We ran DFT (r2SCAN) on a Nb_{Ga} center in alpha-gallium(III) oxide (1/16 substitution) and found that its lattice constant a is 5.020 Å, its lattice constant c is 13.55 Å, its mean distance from the doped site to its 6 nearest neighbours is 2.116 Å and its change in volume per atom is 2.229 %.
We ran hybrid DFT (HSE06) on a Pb_{Mg} center in magnesium acetylide (P4₂/mnm) (1/16 substitution) and found that its lattice constant a is 3.984 Å, its lattice constant c is 5.019 Å, its mean distance from the doped site to its 2 nearest neighbours is 2.486 Å and its change in volume per atom is 4.304 %.
When an Ag_{Al} center (site 1 of 2) in rhombohedral aluminum carbide (1/16 substitution) is calculated with DFT (r2SCAN), the lattice constant a is 3.348 Å, the lattice constant c is 25.33 Å, the mean distance from the doped site to its 4 nearest neighbours is 2.214 Å and the change in volume per atom is 2.455 %.
When Sb₂OSSe (C2/m) is calculated with r2SCAN+D3(BJ), the lattice constant a is 11.23 Å, the lattice constant b is 4.069 Å and the lattice constant c is 10.27 Å.
When a Ta_{Hf} center in HfPtGa₆ (R3̄m) (Ta doping level: 25%) is calculated with DFT (r2SCAN), the lattice constant a is 8.534 Å, the lattice constant c is 7.005 Å, the mean distance from the doped site to its 6 nearest neighbours is 2.657 Å and the change in volume per atom is 0.574 %.
When CdHg₂ZnTe₄ (R3m) is calculated with DFT (r2SCAN), the lattice constant a is 4.566 Å and the lattice constant c is 44.80 Å.
We ran DFT (r2SCAN) on SrAgIn (P-62m) and found that its lattice constant a is 7.955 Å, its lattice constant c is 4.463 Å, its density is 6.321 g/cm³, its mean distance to the nearest neighbour is 3.085 Å and its shortest distance between two atoms is 2.941 Å.
We ran DFT (r2SCAN) on In₃Ga₂AlGeSb₅ (Fmm2) (middle pair) and found that its lattice constant a is 8.701 Å, its lattice constant b is 8.876 Å, its lattice constant c is 38.37 Å and its shortest distance between the two Ge atoms is 6.309 Å.
When Y₄BiTe₃ (Cmmm) is calculated with DFT (r2SCAN), the lattice constant a is 8.771 Å, the lattice constant b is 12.41 Å and the lattice constant c is 4.391 Å.
We ran r2SCAN+D3(BJ) on Bi substituting for Te (site 1 of 3) in W2Mo2S5Te3 (Pm) (1 in 6) and found that its lattice constant a is 5.705 Å, its lattice constant b is 3.282 Å, its lattice constant c is 13.14 Å, its mean distance from the doped site to its 3 nearest neighbours is 2.896 Å and its change in volume per atom is -0.059 %.
When a Pt_{Si} center (6-fold site) in cubic silicon nitride (Pt doping level: 16.7%) is calculated with hybrid DFT (HSE06), the lattice constant a is 7.875 Å, the mean distance from the doped site to its 6 nearest neighbours is 2.005 Å and the change in volume per atom is 6.486 %.
When Al₃As₂Sb (Pmn2₁) is calculated with hybrid DFT (HSE06), the lattice constant a is 4.133 Å, the lattice constant b is 12.44 Å, the lattice constant c is 5.819 Å, the density is 3.915 g/cm³, the mean distance to the nearest neighbour is 2.491 Å and the shortest distance between two atoms is 2.460 Å.
We ran DFT (r2SCAN) on a Fe_{Al} center in Y₃RhIn₂Al₃ (P31m) (1/9 substitution) and found that its lattice constant a is 7.142 Å, its lattice constant c is 4.432 Å, its mean distance from the doped site to its 6 nearest neighbours is 2.730 Å and its change in volume per atom is -0.153 %.
We ran DFT (r2SCAN) on Cd2HgZn2S5 (Cm) and found that its lattice constant a is 13.28 Å, its lattice constant b is 3.995 Å and its lattice constant c is 9.889 Å.
When famatinite Cu3SbS4 (I-42m) is calculated with DFT (r2SCAN), the lattice constant a is 5.372 Å and the lattice constant c is 10.73 Å. Experiment gives it a = 5.384, c = 10.77 Å (famatinite, 299 K, X-ray diffraction).
We ran DFT (r2SCAN) on RbAuSeS2 (C2/c) and found that its lattice constant a is 6.484 Å, its lattice constant b is 12.68 Å, its lattice constant c is 7.362 Å, its density is 4.835 g/cm³, its mean distance to the nearest neighbour is 2.473 Å and its β of the conventional cell is 105.1 °.
We ran DFT (r2SCAN) on Nb₂WCo₉ (P4/mmm) and found that its lattice constant a is 3.589 Å and its lattice constant c is 10.75 Å.
We ran rVV10 on a Ga_{Hg} center in HgAlSCl (P3m1) (1/9 substitution) and found that its lattice constant a is 3.617 Å, its lattice constant c is 9.187 Å, its mean distance from the doped site to its 12 nearest neighbours is 3.663 Å and its change in volume per atom is -1.373 %.
We ran DFT (PBEsol) on ZrTiMnRu (F4̄3m) and found that its lattice constant a is 6.193 Å, its density is 8.252 g/cm³, its mean distance to the nearest neighbour is 2.682 Å and its mean distance from Zr to its 8 nearest neighbours is 2.682 Å.
When a Pb_{Ag} center in LaAu₄Ag₂ (I4/mmm) (Pb doping level: 12.5%) is calculated with DFT (r2SCAN), the lattice constant a is 7.253 Å, the lattice constant c is 5.465 Å, the mean distance from the doped site to its 10 nearest neighbours is 2.976 Å and the change in volume per atom is 1.566 %.
When a Si_{Ga} center (site 3 of 8) in Ga₈Se₅S₃ (P3m1) (Si doping level: 12.5%) is calculated with r2SCAN+D3(BJ), the lattice constant a is 3.675 Å, the mean distance from the doped site to its 4 nearest neighbours is 2.392 Å and the change in volume per atom is -1.160 %.
We ran DFT (PBEsol) on Mn substituting for Cr (8-fold site) in Cr5Ge3C (P63/mcm) (1 in 20) and found that its lattice constant a is 6.992 Å, its lattice constant c is 4.922 Å, its mean distance from the doped site to its 8 nearest neighbours is 2.455 Å and its change in volume per atom is -0.036 %.
When TiCoSi (P2₁/m) is calculated with DFT (PBEsol), the lattice constant a is 6.037 Å, the lattice constant b is 3.646 Å, the lattice constant c is 10.34 Å, the density is 5.909 g/cm³, the mean distance to the nearest neighbour is 2.368 Å and the β of the conventional cell is 90.33 °.
When a Se_{Bi} center (14-fold site) in Sr₈Bi₄OF₂ (I4/mmm) (1/8 substitution) is calculated with DFT (r2SCAN), the lattice constant a is 4.950 Å, the lattice constant c is 36.41 Å, the mean distance from the doped site to its 14 nearest neighbours is 3.622 Å and the change in volume per atom is -1.111 %.
We ran DFT (PBEsol) on a Fe_{Mn} center in Mn₂ZrCSi (Cmcm) (1/12 substitution) and found that its lattice constant a is 3.503 Å, its lattice constant b is 10.28 Å, its lattice constant c is 6.778 Å, its mean distance from the doped site to its nearest neighbour is 1.762 Å and its change in volume per atom is -0.292 %.
When Bi substituting for Te in K2HgTe2 (Ibam) (1 in 12) is calculated with hybrid DFT (HSE06), the lattice constant a is 7.397 Å, the lattice constant b is 14.36 Å, the lattice constant c is 7.457 Å, the mean distance from the doped site to its 2 nearest neighbours is 2.861 Å and the change in volume per atom is 0.626 %.
We ran DFT (r2SCAN) on ScZrS (P4/nmm) and found that its lattice constant a is 3.634 Å.
We ran DFT (r2SCAN) on a Cd_{In} center (next to 2 As and 2 Sb) in In₃GaAs₃Sb (Pm) (1/12 substitution) and found that its lattice constant a is 7.533 Å, its lattice constant b is 4.254 Å, its lattice constant c is 7.566 Å, its mean distance from the doped site to its 4 nearest neighbours is 2.685 Å and its change in volume per atom is -0.507 %.
When Sc3ZrO (Cm) is calculated with DFT (r2SCAN), the lattice constant a is 10.32 Å, the lattice constant b is 6.469 Å and the lattice constant c is 5.747 Å.
When a Si_{Ga} center (4-fold site) in SrRh₂Ga₂ (Cmme) (1/12 substitution) is calculated with DFT (r2SCAN), the lattice constant a is 6.167 Å, the lattice constant b is 6.168 Å, the lattice constant c is 9.940 Å, the mean distance from the doped site to its 4 nearest neighbours is 2.362 Å and the change in volume per atom is -0.451 %.
When HfTi₂Ga₂ (P4/mbm) is calculated with DFT (r2SCAN), the lattice constant a is 7.252 Å and the lattice constant c is 3.248 Å.
We ran DFT (PBEsol) on Ag substituting for Hg in EuHgSnS4 (Ama2) (1 in 4) and found that its lattice constant a is 10.14 Å, its lattice constant b is 10.13 Å, its lattice constant c is 6.526 Å, its mean distance from the doped site to its 4 nearest neighbours is 2.589 Å and its change in volume per atom is -0.858 %.